DFT results

V_Si near the interface of HfO2-capped SiO2 on Si(110), 0.6 Å into the Si from interface 4, the lower (110) face of Si against SiO2, at a site bonded to 1 O + 3 Si
functional: HISS
remark: one site in one model; one charge is only metastable; the defect moves or rebonds away from this site; includes a wider rearrangement of the stack; the same calculation in HSE06 missed its lab check
transition level above valence band of Si (0/-1): 2.16 eV